First-principles data

formula  case  theory  remark  result
a parallel bilayer of CdI2-type ZnBr2 on GaSe in AbbA CaB stacking  sites lettered from the bottom, anions in capitals, strained to a common lattice  r2SCAN+rVV10  not checked against measurements  valence band maximum relative to the vacuum above (at 0.21 of the way from Γ to K) -5.951 eV; share of the valence band maximum on layer 1 from the bottom 96 %; share of the valence band maximum on layer 2 from the bottom 4 %; conduction band minimum relative to the vacuum above (at M) -3.487 eV; share of the conduction band minimum on layer 1 from the bottom 42 %; share of the conduction band minimum on layer 2 from the bottom 58 %
AbC AbC-stacked SnSSe/HfSe2 heterobilayer with SnSSe on top, ordered S-Sn-Se from the bottom  stacking written from the bottom layer up, anion sites capitalized, lattice mismatch fully accommodated by strain  rev-vdW-DF2  not checked against measurements  valence band maximum relative to the vacuum above -5.528 eV; conduction band minimum relative to the vacuum above -5.316 eV
bilayer of GaSe-type Ga2SSe (Se-Ga-Ga-S from the bottom) on ZrS2 in AbC BaaB stacking  stacking written from the bottom layer up, anion sites capitalized, lattice mismatch fully accommodated by strain  HSE06 on r2SCAN+rVV10 geometries  not checked against measurements  valence band maximum relative to the vacuum above (at 0.21 of the way from Γ to K) -6.573 eV; share of the valence band maximum on layer 1 from the bottom 8 %; share of the valence band maximum on layer 2 from the bottom 92 %; conduction band minimum relative to the vacuum above (at M) -5.345 eV; share of the conduction band minimum on layer 1 from the bottom 99 %; share of the conduction band minimum on layer 2 from the bottom 1 %
CuInP2S6-type AgGaP2Se6 monolayer  structure relaxed starting from a polar configuration  PBEsol  not checked against measurements; it has no polar well  valence band maximum relative to the vacuum above -5.384 eV; conduction band minimum relative to the vacuum above -4.367 eV
a 6-layer stack of WSe2 in AbA BcB AbA BcB CaC AbA stacking  sites lettered from the bottom, anions in capitals  rev-vdW-DF2  not checked against measurements  valence band maximum relative to the vacuum above -5.166 eV; conduction band minimum relative to the vacuum above -4.155 eV
a bilayer of PtSSe (S-Pt-Se from the bottom) on PtS2 in AbC AbC stacking  sites lettered from the bottom, anions in capitals, strained to a common lattice  r2SCAN+rVV10  not checked against measurements  valence band maximum relative to the vacuum above (at 0.23 of the way from Γ to K) -5.206 eV; share of the valence band maximum on layer 1 from the bottom 44 %; share of the valence band maximum on layer 2 from the bottom 56 %; conduction band minimum relative to the vacuum above (at 0.83 of the way from Γ to K) -4.256 eV; share of the conduction band minimum on layer 1 from the bottom 28 %; share of the conduction band minimum on layer 2 from the bottom 72 %
AP-stacked heterobilayer of GaSe-structured AlSe over PtSe2 with the AbC BaaB stacking sequence  stacking written from the bottom layer up, anion sites capitalized, lattice mismatch fully accommodated by strain  rev-vdW-DF2  not checked against measurements  valence band maximum relative to the vacuum above -5.515 eV; conduction band minimum relative to the vacuum above -4.356 eV
2D NbOClBr of NbOI2 type with alternating Cl–Br bridge order and metal pairing across Cl  structure relaxed starting from a polar configuration  LDA  not checked against measurements  valence band maximum relative to the vacuum above -6.076 eV; conduction band minimum relative to the vacuum above -5.421 eV
antiparallel bilayer in AbC AcB stacking made of CdI2-type ZnBr2 lying on SnSe2  stacking written from the bottom layer up, anion sites capitalized, lattice mismatch fully accommodated by strain  r2SCAN+rVV10  not checked against measurements  valence band maximum relative to the vacuum above (at 0.24 of the way from Γ to M) -6.144 eV; share of the valence band maximum on layer 1 from the bottom 100 %; share of the valence band maximum on layer 2 from the bottom 0.00 %; conduction band minimum relative to the vacuum above (at M) -5.069 eV; share of the conduction band minimum on layer 1 from the bottom 98 %; share of the conduction band minimum on layer 2 from the bottom 2 %
antiparallel bilayer CdI2-type ZnCl2 on GaS, AbbA BaC stacking  stacking written from the bottom layer up, anion sites capitalized, lattice mismatch fully accommodated by strain  HSE06 on r2SCAN+rVV10 geometries  not checked against measurements  valence band maximum relative to the vacuum above (at 0.27 of the way from Γ to K) -6.744 eV; share of the valence band maximum on layer 1 from the bottom 97 %; share of the valence band maximum on layer 2 from the bottom 3 %; conduction band minimum relative to the vacuum above (at M) -3.469 eV; share of the conduction band minimum on layer 1 from the bottom 99 %; share of the conduction band minimum on layer 2 from the bottom 1 %
6-layer WS2 film with stacking AbA BcB AbA CaC BcB CaC, lettered from the bottom  site letters run upward through the stack, cations lowercase and anions uppercase  HSE06 on r2SCAN+rVV10 geometries  not checked against measurements  valence band maximum relative to the vacuum above (at Γ) -5.462 eV; share of the valence band maximum on layer 1 from the bottom 8 %; share of the valence band maximum on layer 2 from the bottom 35 %; share of the valence band maximum on layer 3 from the bottom 35 %; share of the valence band maximum on layer 4 from the bottom 17 %; share of the valence band maximum on layer 5 from the bottom 4 %
bilayer MgI2 (parallel, AbC BcA stacking)  site letters run upward through the stack, cations lowercase and anions uppercase  r2SCAN+rVV10  not checked against measurements  valence band maximum relative to the vacuum above (at Γ) -6.710 eV; share of the valence band maximum on layer 1 from the bottom 50 %; share of the valence band maximum on layer 2 from the bottom 50 %; conduction band minimum relative to the vacuum above (at M) -2.675 eV; share of the conduction band minimum on layer 1 from the bottom 50 %; share of the conduction band minimum on layer 2 from the bottom 50 %
bilayer of H-MoSTe (Te-Mo-S from the bottom) on H-MoSTe (S-Mo-Te from the bottom) in AbA BaB stacking  site letters run upward through the stack, cations lowercase and anions uppercase  r2SCAN+rVV10  not checked against measurements  valence band maximum relative to the vacuum above (at Γ) -6.059 eV; share of the valence band maximum on layer 1 from the bottom 50 %; share of the valence band maximum on layer 2 from the bottom 50 %; conduction band minimum relative to the vacuum above (at 0.59 of the way from Γ to K) -5.066 eV; share of the conduction band minimum on layer 1 from the bottom 50 %; share of the conduction band minimum on layer 2 from the bottom 50 %
α-In2Se3-type monolayer Al2Se2Te (Se-Al-Se-Al-Te, bottom to top)  reversed state with the fourfold cation uppermost, in-plane lattice held at the polar value, polar state having the fourfold cation beneath  PBEsol with spin-orbit coupling  not checked against measurements  valence band maximum relative to the vacuum above (at Γ) -4.712 eV; conduction band minimum relative to the vacuum above (at 0.96 of the way from Γ to M) -2.986 eV
bilayer of α-In2Se3-type In2Te3 (fourfold side down) on α-In2Se3-type In2Te3 (fourfold side up) in AcBbA CbBaC stacking  site letters run upward through the stack, cations lowercase and anions uppercase  rev-vdW-DF2 with spin-orbit coupling  not checked against measurements  valence band maximum relative to the vacuum above (at Γ) -5.463 eV; share of the valence band maximum on layer 1 from the bottom 50 %; share of the valence band maximum on layer 2 from the bottom 50 %; conduction band minimum relative to the vacuum above (at Γ) -5.198 eV; share of the conduction band minimum on layer 1 from the bottom 50 %; share of the conduction band minimum on layer 2 from the bottom 50 %
vdW heterobilayer (top layer CdCl2, bottom layer HfSe2, 0° twist, AbC AbC stacking)  stacking written from the bottom layer up, anion sites capitalized, lattice mismatch fully accommodated by strain  HSE06 on r2SCAN+rVV10 geometries  not checked against measurements  valence band maximum relative to the vacuum above (at Γ) -6.105 eV; share of the valence band maximum on layer 1 from the bottom 100 %; share of the valence band maximum on layer 2 from the bottom 0.00 %; conduction band minimum relative to the vacuum above (at M) -4.744 eV; share of the conduction band minimum on layer 1 from the bottom 100 %; share of the conduction band minimum on layer 2 from the bottom 0.00 %
heterobilayer with ZrS2 on top of polar CuGaP2Se6  √3×√3 overlayer rotated by 30° on a 1×1 polar layer strained to match it, the polar layer's out-of-plane polarization pointing into ZrS2, which sits on the side holding the Cu  optB86b-vdW  not checked against measurements  valence band maximum relative to the vacuum above -5.695 eV; conduction band minimum relative to the vacuum above -5.459 eV
a bilayer of GaSe-type GaInS2 (S-Ga-In-S from the bottom) on PtSe2 in AbC AbbA stacking  sites lettered from the bottom, anions in capitals, strained to a common lattice  rev-vdW-DF2 with spin-orbit coupling  not checked against measurements  valence band maximum relative to the vacuum above (at 0.25 of the way from Γ to K) -5.842 eV; share of the valence band maximum on layer 1 from the bottom 79 %; share of the valence band maximum on layer 2 from the bottom 21 %; conduction band minimum relative to the vacuum above (at 0.48 of the way from Γ to M) -4.749 eV; share of the conduction band minimum on layer 1 from the bottom 93 %; share of the conduction band minimum on layer 2 from the bottom 7 %
antiparallel bilayer in AbC BaC stacking made of CdI2-type ZnBr2 lying on PtSe2  stacking written from the bottom layer up, anion sites capitalized, lattice mismatch fully accommodated by strain  r2SCAN+rVV10  not checked against measurements  valence band maximum relative to the vacuum above (at 0.10 of the way from Γ to K) -5.852 eV; share of the valence band maximum on layer 1 from the bottom 100 %; share of the valence band maximum on layer 2 from the bottom 0.00 %; conduction band minimum relative to the vacuum above (at 0.44 of the way from Γ to M) -4.244 eV; share of the conduction band minimum on layer 1 from the bottom 98 %; share of the conduction band minimum on layer 2 from the bottom 2 %
antiparallel bilayer of MoGe2N4 in AbBcBbA CbBaBbC stacking  site letters run upward through the stack, cations lowercase and anions uppercase  r2SCAN+rVV10  not checked against measurements  valence band maximum relative to the vacuum above (at 0.03 of the way from Γ to K) -5.518 eV; share of the valence band maximum on layer 1 from the bottom 50 %; share of the valence band maximum on layer 2 from the bottom 50 %; conduction band minimum relative to the vacuum above (at K) -4.496 eV; share of the conduction band minimum on layer 1 from the bottom 50 %; share of the conduction band minimum on layer 2 from the bottom 50 %
Al2SSe2 monolayer, α-In2Se3 structure, selenium-aluminum-sulfur-aluminum-selenium from the bottom  initialized polar with the tetrahedrally coordinated metal underneath the octahedrally coordinated one, then relaxed  LDA  not checked against measurements  valence band maximum relative to the vacuum above -6.609 eV; conduction band minimum relative to the vacuum above -5.117 eV
AcBbA BcCaB-stacked bilayer In2S3 (α-In2Se3 structure) with the tetrahedral sides facing each other  under -2% biaxial strain, stacking listed bottom to top, anions in uppercase  optB86b-vdW  not checked against measurements; a layer's own planes slip at some shifts, so it may keep its form only by symmetry  valence band maximum relative to the vacuum above -7.047 eV; conduction band minimum relative to the vacuum above -6.086 eV
monolayer SnTe in the SnS structure  under +2% uniaxial strain along the zigzag direction, armchair lattice constant fixed, relaxed from a polar initial structure  HSE06 on r2SCAN+rVV10 geometries  not checked against measurements  valence band maximum relative to the vacuum above (at 0.80 of the way from Γ to X) -4.519 eV; conduction band minimum relative to the vacuum above (at 0.80 of the way from Γ to X) -3.338 eV
bilayer of BiTeI (Te-Bi-I from the bottom) in AbC AbC stacking  site letters run upward through the stack, cations lowercase and anions uppercase  LDA  not checked against measurements  valence band maximum relative to the vacuum above -5.929 eV; conduction band minimum relative to the vacuum above -4.764 eV
PtSe2 under ZrSSe (S-Zr-Se from the bottom), AbC BaC-stacked bilayer  stacking written from the bottom layer up, anion sites capitalized, lattice mismatch fully accommodated by strain  r2SCAN+rVV10  not checked against measurements  valence band maximum relative to the vacuum above (at 0.21 of the way from Γ to K) -6.021 eV; share of the valence band maximum on layer 1 from the bottom 87 %; share of the valence band maximum on layer 2 from the bottom 13 %; conduction band minimum relative to the vacuum above (at M) -5.246 eV; share of the conduction band minimum on layer 1 from the bottom 1 %; share of the conduction band minimum on layer 2 from the bottom 99 %
AbC AbC-stacked ZrSSe/SnSe2 heterobilayer with ZrSSe on top, ordered S-Zr-Se from the bottom  stacking written from the bottom layer up, anion sites capitalized, lattice mismatch fully accommodated by strain  rev-vdW-DF2  not checked against measurements  valence band maximum relative to the vacuum above -6.027 eV; conduction band minimum relative to the vacuum above -5.502 eV
AbC AbC-stacked PtSSe/SnS2 heterobilayer with PtSSe on top, ordered S-Pt-Se from the bottom  stacking written from the bottom layer up, anion sites capitalized, lattice mismatch fully accommodated by strain  HSE06 on r2SCAN+rVV10 geometries  not checked against measurements  valence band maximum relative to the vacuum above (at 0.28 of the way from Γ to K) -5.960 eV; share of the valence band maximum on layer 1 from the bottom 15 %; share of the valence band maximum on layer 2 from the bottom 85 %; conduction band minimum relative to the vacuum above (at M) -4.271 eV; share of the conduction band minimum on layer 1 from the bottom 95 %; share of the conduction band minimum on layer 2 from the bottom 5 %
antiparallel bilayer of H-WTe2 on PtS2 in AbC AcA stacking  stacking written from the bottom layer up, anion sites capitalized, lattice mismatch fully accommodated by strain  optB86b-vdW  not checked against measurements  valence band maximum relative to the vacuum above -4.871 eV; conduction band minimum relative to the vacuum above -4.198 eV
an NbOI2-type monolayer of NbOBr2  at -1% biaxial strain, relaxed from a polar start  r2SCAN  not checked against measurements  valence band maximum relative to the vacuum above -6.001 eV; conduction band minimum relative to the vacuum above -4.916 eV
bilayer of GaSe-type Ga2SSe (Se-Ga-Ga-S from the bottom) on GaS in AbbA CbbC stacking  stacking written from the bottom layer up, anion sites capitalized, lattice mismatch fully accommodated by strain  HSE06 on r2SCAN+rVV10 geometries  not checked against measurements  valence band maximum relative to the vacuum above (at 0.17 of the way from Γ to K) -6.512 eV; share of the valence band maximum on layer 1 from the bottom 37 %; share of the valence band maximum on layer 2 from the bottom 63 %; conduction band minimum relative to the vacuum above (at M) -3.838 eV; share of the conduction band minimum on layer 1 from the bottom 92 %; share of the conduction band minimum on layer 2 from the bottom 8 %
AbbA BccB-stacked parallel GaS bilayer  2 GPa pressure applied perpendicular to the layers, first letter is the lowest site, anion sites in capitals  optB86b-vdW  not checked against measurements  valence band maximum relative to the vacuum above -5.986 eV; conduction band minimum relative to the vacuum above -4.049 eV
bilayer of ZrSSe (S-Zr-Se from the bottom) on ZrSSe (Se-Zr-S from the bottom) in AcB AcB stacking  site letters run upward through the stack, cations lowercase and anions uppercase  HSE06 on r2SCAN+rVV10 geometries  not checked against measurements  valence band maximum relative to the vacuum above (at Γ) -6.465 eV; share of the valence band maximum on layer 1 from the bottom 50 %; share of the valence band maximum on layer 2 from the bottom 50 %; conduction band minimum relative to the vacuum above (at M) -5.067 eV; share of the conduction band minimum on layer 1 from the bottom 50 %; share of the conduction band minimum on layer 2 from the bottom 50 %